Computed values

the reaction IrCl(CO)3* + H* → Ir(CO)3* + HCl* on Ir(111) by r2SCAN+rVV10//rev-vdW-DF2 (remark: this method puts whole depositions too far uphill) => energy of reaction with all species adsorbed separately 1.22 eV
amorphous SiO2 with 4.1 OH/nm², reaction O-H* + (O)2TaCl3* → (O)3TaCl2* + HCl (later ligand exchange; following O-H* + TaCl5 → O-TaCl4* + HCl and then O-H* + O-TaCl4* → (O)2TaCl3* + HCl; the grafted Ta is bonded to two O of the surface), cell cross-section 1.45 nm² parallel to the surface by ωB97M-V//r2SCAN+rVV10 (remark: not checked against measurements; may be largely strain; one patch of a glass that a learned potential made) => reaction energy including product desorption 0.89 eV, pre-desorption reaction energy (to adsorbed products) 0.62 eV, energy needed to release the adsorbed product into the gas phase 0.27 eV
cyclo[C(C(C)(CH3))CCC(CH)CHCH]* → cyclo[C(C(C)(CH3))CCC(C)CHCH]* + H* on Ru(0001) by rev-vdW-DF2 (remark: not checked against measurements) => energy of reaction with all species adsorbed separately -0.05 eV
dissociation of adsorbed CH3Cl into adsorbed CH3 and Cl on Rh(111) by optB88-vdW//rev-vdW-DF2 (remark: not checked against measurements) => energy of reaction with all species adsorbed separately -1.09 eV
Ti(0001) clean surface, reaction MoO2Cl2 → MoO2Cl* + Cl* (dissociative adsorption), cell cross-section 1.19 nm² parallel to the surface by RPBE//r2SCAN+rVV10 (remark: not checked against measurements; its electronic state is in doubt; other bonds change too; r2SCAN+rVV10's magnetism here may be an artefact) => overall reaction energy, from the separated reactants to the product -7.10 eV
Mo(110) with 0.9 Cl/nm² on the terrace, etch step *MoCl4 + *Cl → MoCl5(g) (the Mo is an adatom, and takes Cl from the terrace), simulation cell with a 1.12 nm² cross-section parallel to the surface by RPBE//r2SCAN+rVV10 (remark: not checked against measurements; the open-shell product is less sure) => net reaction energy after product desorption 5.31 eV
clean W(110) surface, reaction Ta(NtBu)(NMe2)3 → C10H26N4Ta* + H* (by C-H scission; Ta(NtBu)(NMe2)3 = (tert-butylimido)tris(dimethylamido)tantalum) at a full inhibitor layer of butanethiol (bound by BuSH → C4H9* + S* + ½ H2; 2.7 per nm²), less one molecule per cell,, cell footprint 1.48 nm² by rev-vdW-DF2//r2SCAN+rVV10 (remark: not checked against measurements; the inhibitors move aside, over an unknown barrier) => final-state energy with products adsorbed, relative to reactants at infinite separation -1.44 eV
surface reaction Cu(CH3N(CH3)CH2C(CH3)O)_ads → Cu_ads + CH3N(CH3)CH2C(CH3)O_ads on Cu(111) by r2SCAN+rVV10//rev-vdW-DF2 (remark: this method puts whole depositions too far uphill) => energy of reaction with all species adsorbed separately 0.65 eV
Rh(C2H5)F(a) → Rh(C2H5)(a) + F(a) on RhAl(110)-Al/Rh by optB88-vdW//rev-vdW-DF2 (remark: this method puts whole depositions too far uphill) => energy of reaction with all species adsorbed separately -0.31 eV
the reaction Ni(Cp)* → Ni* + (Cp)* on Al/Ni-terminated NiAl(110) by rev-vdW-DF2 (remark: this method puts whole depositions too far uphill) => energy of reaction with all species adsorbed separately 1.39 eV
breakdown of CH2C already adsorbed on Al/Sc-terminated Al3Sc(111) into CH2* and adsorbed C by r2SCAN+rVV10//rev-vdW-DF2 (remark: not checked against measurements; an adsorbed atom has sunk below the surface) => energy of reaction with all species adsorbed separately -0.69 eV
reaction Ti(N(CH3)2)2(NH3)Cl* → Ti(N(CH3)2)2(NH3)* + Cl* on N/Ti-terminated TiN(100) by rev-vdW-DF2 (remark: this method puts whole depositions too far uphill) => energy of reaction with all species adsorbed separately 0.75 eV